DFT results

the first transition state in the aqueous cleavage of the Si-O bond of Si(OH)3-OH by F⁻, 2 further explicit waters, etchant at 1 mol/L, associative path; at this point: Si-F forms by B3LYP-D4/C-PCM -> Si–O(leaving group) distance 1.665 Å, absolute value of the imaginary frequency 148 cm⁻¹, d(Si–F) of the forming bond 2.113 Å, bond angle between the attacking and departing groups 82 deg
intermediate 3 for the HF-mediated scission of the Si–O bond in SiF3–OSi(OH)3 (model cluster for SiO2) in water, 4 further explicit waters, etchant at 1 mol/L, associative path; at this point: adduct by B3LYP-D4/C-PCM -> Si–O(leaving group) distance 1.906 Å
aqueous-phase intermediate of Si-O bond breaking in cluster Si(CH3)(OH)2-OSiH3 (low-k organosilicate model) by anionic HF2⁻, 4 further explicit waters, etchant at 1 mol/L, associative path; at this point: adduct by B3LYP-D4/C-PCM -> Si–O(leaving group) distance 1.747 Å, Si-F bond length (entering group) 1.838 Å, angle θ between the newly formed bond and the bond to the leaving group (LG) 174 deg
third intermediate along the aqueous OH⁻ etching pathway of SiO2, modeled as Si-O bond cleavage in the Si(OSiH3)F2-OSiH3 cluster, 6 further explicit waters, etchant at 1 mol/L, associative path; at this point: adduct by B3LYP-D4/C-PCM -> Si–O(leaving group) distance 1.816 Å
the second transition state in the aqueous cleavage of the Si-O bond of SiF-O at a bridgehead of the cage Si(OSiH2O)3SiH (a cluster model of SiO2) by HF with H3O⁺, 3 further explicit waters, etchant at 1 mol/L, its parts already together, associative path; at this point: H transfer by B3LYP-D4/C-PCM -> Si–O(leaving group) distance 1.862 Å, absolute value of the imaginary frequency 519 cm⁻¹
the first transition state in the aqueous cleavage of the Si-O bond of Si(OH)2F-OSiH3 (a cluster model of SiO2) by F⁻, 2 further explicit waters, etchant at 1 mol/L, associative path; at this point: Si-F forms by B3LYP-D4/C-PCM -> Si–O(leaving group) distance 1.632 Å, absolute value of the imaginary frequency 159 cm⁻¹, d(Si–F) of the forming bond 2.312 Å, bond angle between the attacking and departing groups 81 deg
third transition state in the aqueous cleavage of the Si-O bond of Si(CH3)(OH)2-OSiH3 (a cluster model of a low-k organosilicate) by water, 2 further explicit waters, in pure water, associative path; at this point: Si-O breaks and 3 H transfers by B3LYP-D4/C-PCM -> Si–O(leaving group) distance 1.842 Å, absolute value of the imaginary frequency 594 cm⁻¹
the third intermediate in the aqueous cleavage of the Si-O bond of Si(OH)2F-OSiH3 (a cluster model of SiO2) by water, 6 further explicit waters, in pure water, associative path; at this point: adduct by B3LYP-D4/C-PCM -> Si–O(leaving group) distance 1.917 Å
second transition state for breaking the Si-O bond between Si(CH3)F2 and OSiH3 by OH⁻ ion in water, in a cluster model of a low-k organosilicate, 3 further explicit waters, etchant at 1 mol/L, associative path; at this point: Si-O breaks by B3LYP-D4/C-PCM -> Si–O(leaving group) distance 2.686 Å, absolute value of the imaginary frequency 67 cm⁻¹
first transition state in the aqueous cleavage of the Si-O bond of Si(OSiH3)2(CH3)-OSiH3 (a cluster model of a low-k organosilicate) by water (helped by acetic acid), 3 further explicit waters, etchant at 1 mol/L, associative path; at this point: Si-O forms by B3LYP-D4/C-PCM -> Si–O(leaving group) distance 1.707 Å, absolute value of the imaginary frequency 64 cm⁻¹, d(Si–O) of the forming bond 2.199 Å, bond angle between the attacking and departing groups 176 deg
the first intermediate in the aqueous cleavage of the Si-O bond of Si(OH)3-OSi(OH)3 (a cluster model of SiO2) by HF, 6 further explicit waters, etchant at 1 mol/L, associative path; at this point: adduct by B3LYP-D4/C-PCM -> Si–O(leaving group) distance 1.648 Å, Si-F bond length (entering group) 1.824 Å, angle θ between the newly formed bond and the bond to the leaving group (LG) 90 deg
first-order saddle point on the gas-phase protolysis pathway from SiH2(OCH3)2 + H2 to SiH3OCH3 + CH3OH, on the singlet surface by ωB97X-D3(BJ) -> length of the breaking Si–O bond 1.86 Å, bond order (Mayer) of the Si–O bond undergoing cleavage 0.63, length of the breaking H–H bond 1.18 Å, Mayer bond order of the breaking H-H bond 0.35, bond-forming Si···H distance 1.76 Å, Mayer bond order of the developing silicon–hydrogen bond 0.58
second transition state in the aqueous cleavage of the Si-O bond of Si(CH3)F2-OSiH3 (a cluster model of a low-k organosilicate) by HF with H3O⁺, 3 further explicit waters, etchant at 1 mol/L, its parts already together, associative path; at this point: 2 H transfers by B3LYP-D4/C-PCM -> Si–O(leaving group) distance 1.800 Å, absolute value of the imaginary frequency 287 cm⁻¹
first activated complex formed as H3PO4 splits the silicon–oxygen bond of Si(OSiH3)F2-OSiH3 (a cluster mimicking SiO2) in aqueous solution, 1 further explicit water, etchant at 1 mol/L, associative path; at this point: Si-O forms by B3LYP-D4/C-PCM -> Si–O(leaving group) distance 1.625 Å, absolute value of the imaginary frequency 125 cm⁻¹, d(Si–O) of the forming bond 2.240 Å, bond angle between the attacking and departing groups 83 deg
third transition state in the aqueous cleavage of the Si-O bond of SiF3-OTi(OH)3 (a cluster model of a silicate of Ti) by water (helped by H3PO4), 3 further explicit waters, etchant at 1 mol/L, associative path; at this point: Si-O forms by B3LYP-D4/C-PCM -> Si–O(leaving group) distance 1.713 Å, absolute value of the imaginary frequency 63 cm⁻¹, d(Si–O) of the forming bond 3.062 Å, bond angle between the attacking and departing groups 77 deg
first transition state in the aqueous cleavage of the Si-O bond of Si-OH at a corner of the cube Si8O12, whose other corners bear H (a cluster model of SiO2) by water, 3 further explicit waters, in pure water, associative path; at this point: Si-O forms by B3LYP-D4/C-PCM -> Si–O(leaving group) distance 1.652 Å, absolute value of the imaginary frequency 118 cm⁻¹, d(Si–O) of the forming bond 2.260 Å, bond angle between the attacking and departing groups 78 deg